Simulation summary

Q: What does MACE-MPA-0 (machine-learned potential) give for a neutral O vacancy (next to 3 Mg and 1 Si) in Mg4SnSiO8 (C2/m) (28-atom cell, from the pure elements)?
A: The formation energy E_f is 6.68 eV.

Q: What does vdW-DF-cx give for the neutral point defect Ca_Se (next to 3 Ca and 3 La) in Ca₃La₅Se₈ (R3̄m, No. 166) (32-atom host supercell, chemical potentials taken from the elemental phases) (remark: doubtful: it includes the strain energy of another functional's geometry)?
A: The formation energy E_f is 6.82 eV.

Q: What does DFT-HSE06 give for the neutral point defect V_B (site 3 of 5) in Ga₂B₅N₆As (Cm, No. 8) (42-atom host supercell, chemical potentials taken from the elemental phases) (remark: doubtful: it includes the strain energy of another functional's geometry)?
A: The formation energy E_f is 3.21 eV.

Q: What does DFT-HSE06 give for the neutral point defect V_P (next to 1 B) in Ga₃Al₂B₃P₈ (P222, No. 16) (32-atom host supercell, chemical potentials taken from the elemental phases) (remark: doubtful: it includes the strain energy of another functional's geometry)?
A: The formation energy E_f is 3.17 eV.

Q: What does r²SCAN+SOC give for the neutral point defect v_V (site 1 of 2) in Nb₃WV₂C₆ (Pm, No. 6) (24-atom host supercell, chemical potentials taken from the elemental phases) (remark: doubtful: it includes the strain energy of another functional's geometry)?
A: The formation energy E_f is 4.42 eV.

Task: estimate the OFR2 result for a neutral Hg vacancy (site 4 of 4) in MgHg4SeTe4 (Imm2) (30-atom cell, from the pure elements) (remark: doubtful: it includes the strain energy of another functional's geometry).
Answer: formation energy E_f 1.99 eV

Task: estimate the DFT (LDA) result for a neutral Ta-on-Nb antisite in TaNbO5 (P2/m) (28-atom cell, from the pure elements) (remark: doubtful: it includes the strain energy of another functional's geometry).
Answer: formation energy E_f -1.19 eV

Task: estimate the optB88-vdW result for the neutral point defect V_Ba in BaSb₂P (C2/m, No. 12) (32-atom host supercell, chemical potentials taken from the elemental phases) (remark: doubtful: it includes the strain energy of another functional's geometry).
Answer: formation energy E_f 3.95 eV

Task: estimate the DFT-PBEsol result for the neutral point defect v_Pt (site 1 of 5) in VPt₁₄Zn (P4/mmm, No. 123) (32-atom host supercell, chemical potentials taken from the elemental phases).
Answer: formation energy E_f 0.75 eV

Q: What does DFT-r2SCAN give for the neutral point defect Au_Si (3-fold site) in Y₃Au₄Si₄ (Immm, No. 71) (33-atom host supercell, chemical potentials taken from the elemental phases)?
A: The formation energy E_f is 0.89 eV.

Task: estimate the DFT (LDA) result for the neutral point defect Sn_Zn (next to 2 Sn and 2 Zn) in Sr₂Zn₅Sn₃ (P4mm, No. 99) (30-atom host supercell, chemical potentials taken from the elemental phases) (remark: doubtful: it includes the strain energy of another functional's geometry).
Answer: formation energy E_f -0.18 eV

Task: estimate the DFT-r2SCAN result for the neutral point defect Te_Na in Rb₅NaO₂Te (P4/mmm, No. 123) (36-atom host supercell, chemical potentials taken from the elemental phases).
Answer: formation energy E_f -0.49 eV

Q: What does PET-MAD-S 1.6 (machine-learned potential) give for the neutral point defect V_La in La₂Ir₄AlSn₃ (P4̄m2, No. 115) (30-atom host supercell, chemical potentials taken from the elemental phases)?
A: The formation energy E_f is 4.08 eV.

Task: estimate the DFT (LDA) result for the neutral point defect Liᵢ in SnGe₃S₂Se₂ (Cm, No. 8) (32-atom host supercell, chemical potentials taken from the elemental phases) (remark: doubtful: it includes the strain energy of another functional's geometry).
Answer: formation energy E_f -0.61 eV

Q: What does MACE-MPA-0 (machine-learned potential) give for the neutral point defect Ir_Ru in MgTaRuIr (F4̄3m, No. 216) (32-atom host supercell, chemical potentials taken from the elemental phases)?
A: The formation energy E_f is -0.25 eV.

Q: What does SOGGA give for the neutral point defect V_Si in Nb₄ZnSi (P4/mcc, No. 124) (24-atom host supercell, chemical potentials taken from the elemental phases) (remark: doubtful: it includes the strain energy of another functional's geometry)?
A: The formation energy E_f is 4.32 eV.